{"formula": "tetragonal MgSn3O4", "sg": "#107", "case": "neutral Sn_Mg center, 32-atom supercell, elemental reference states", "xc": "MACE-MPA-0+D3(BJ) (machine-learned potential)", "defect formation energy [eV]": 1.8}
{"formula": "sapphire (alumina)", "case": "(0001) surface plane, film 6.6 angstroms in thickness", "xc": "PBEsol+D3(BJ)", "ionization potential [eV]": 6.9}